Formula  Symmetry  Case  Theory  Result
TaNbCTe(1 0 0) slab  Imm2, orthorhombic  8.0 Å film  vdW-DF-cx  electronic density of states near the Fermi level (within about 0.2 eV) 0.526 states/eV per atom
orthorhombic NiGe  Pnma  (001) surface, 8.8 Å film  r2SCAN  specific surface energy 1.6 J/m2